DFT results

Within r2SCAN+D3(BJ), BiSb$_3$SeTe$_5$ (Cm) is found to have a mean interatomic distance between antimony and its 6 nearest neighbouring atoms of 3.044 angstrom and a mean interatomic distance between bismuth and its 6 nearest neighbouring atoms of 3.099 angstrom.
Within DFT (PBEsol), CaInAlTe$_4$ (P4/nbm) is found to have a stiffness matrix element C33 of 71.00 GPa, a stiffness matrix element C44 of 15.02 GPa, a Γ-point frequency of the computational cell's topmost phonon branch of 320.5 cm-1, a Poisson's ratio (Hill) of 0.266, a polycrystalline longitudinal sound velocity of 3.073 km/s and an aggregate shear-wave velocity V$_S$ of 1.735 km/s.